Calculations on Na$_2$CuF$_4$ (P2$_1$/c) with DFT (r2SCAN) yield a ΔH$_f$ of -2.5 eV/atom.
Calculations on Ti$_6$MnIr$_5$ (Cmmm) with DFT (r2SCAN) yield a ΔH$_f$ of -0.8 eV/atom.
Calculations on W3Mo (P4/mmm) with DFT (r2SCAN) yield a ΔH$_f$ of 0.0 eV/atom.
With DFT (r2SCAN), we obtain for CoPd$_2$Ag (R$\bar{3}$m) a ΔH$_f$ of 0.0 eV/atom.
With r2SCAN+U, we obtain for PuAm$_2$O$_6$ (P$\bar{3}$m1) a ΔH$_f$ of -3.3 eV/atom.
With DFT (r2SCAN), we obtain for ZrV$_4$Ru$_5$ (P4/mmm) a ΔH$_f$ of -0.4 eV/atom.
Calculations on KV$_2$SbO$_8$ (Pnma) with DFT (r2SCAN) yield a ΔH$_f$ of -2.3 eV/atom.
With DFT (r2SCAN), we obtain for CsIn(HPO4)2 (P21/c) a ΔH$_f$ of -2.1 eV/atom.
With DFT (r2SCAN), we obtain for Na$_2$ReH$_9$ (Pnma) a ΔH$_f$ of -0.3 eV/atom.
With DFT (r2SCAN), we obtain for RuIr5B4 (C2/m) a ΔH$_f$ of -0.3 eV/atom.
Calculations on C12H17NO7 (C2) with r2SCAN+rVV10 yield a ΔH$_f$ of -0.4 eV/atom.
With r2SCAN+rVV10, we obtain for BaSiTe3 (P-1) a ΔH$_f$ of -0.9 eV/atom.
Calculations on HgNpCl3 (P-1) with r2SCAN+rVV10 yield a ΔH$_f$ of -1.9 eV/atom.
Calculations on Sc$_3$RhN (Cmcm) with DFT (r2SCAN) yield a ΔH$_f$ of -1.2 eV/atom.
With DFT (r2SCAN), we obtain for K4CuGe2O7 (P-1) a ΔH$_f$ of -1.7 eV/atom.
With DFT (r2SCAN), we obtain for NbAsO$_4$ (Pnna) a ΔH$_f$ of -2.2 eV/atom.
Calculations on BaLa$_2$Zn (P4/mmm) with DFT (r2SCAN) yield a ΔH$_f$ of -0.1 eV/atom.
With DFT (r2SCAN), we obtain for SrAg4 (I4/mmm) a ΔH$_f$ of -0.1 eV/atom.
With r2SCAN+rVV10, we obtain for Cs$_5$AlH$_8$ (I$\bar{4}$) a ΔH$_f$ of -0.2 eV/atom.
Calculations on YHf$_2$Zn$_6$ (P6/mmm) with DFT (r2SCAN) yield a ΔH$_f$ of -0.3 eV/atom.
With r2SCAN+rVV10, we obtain for NiFe$_2$Te$_2$ (Ibam) a ΔH$_f$ of -0.1 eV/atom.
Calculations on C$_3$H$_{10}$NI (P2$_1$/m) with r2SCAN+rVV10 yield a ΔH$_f$ of -0.2 eV/atom.
With DFT (r2SCAN), we obtain for RhTiRuO$_6$ (P$\bar{3}$1c) a ΔH$_f$ of -1.8 eV/atom.
Calculations on K2AuSbBr6 (P1) with r2SCAN+rVV10 yield a ΔH$_f$ of -1.1 eV/atom.
With DFT (r2SCAN), we obtain for Y$_2$AgZn$_5$ (Cmcm) a ΔH$_f$ of -0.4 eV/atom.
With r2SCAN+rVV10, we obtain for ordered Sr$_{0.8}$Ca$_{0.2}$S (I4/mmm) a ΔH$_f$ of -2.5 eV/atom.
Calculations on CsLiNbF$_6$ (P312) with DFT (r2SCAN) yield a ΔH$_f$ of -3.2 eV/atom.
Calculations on La$_7$Os$_4$C$_9$ (C2/m) with DFT (r2SCAN) yield a ΔH$_f$ of -0.4 eV/atom.
Calculations on LiCoS2 (P-3m1) with DFT (r2SCAN) yield a ΔH$_f$ of -0.9 eV/atom.
With r2SCAN+rVV10, we obtain for Rb$_2$SrPaTe$_4$ (P2/m) a ΔH$_f$ of -1.5 eV/atom.
Calculations on BaMnF$_6$ (R$\bar{3}$) with r2SCAN+U yield a ΔH$_f$ of -3.2 eV/atom.
With DFT (r2SCAN), we obtain for Sr$_4$CaMn$_2$O$_6$S$_2$ (P$\bar{4}$m2) a ΔH$_f$ of -2.6 eV/atom.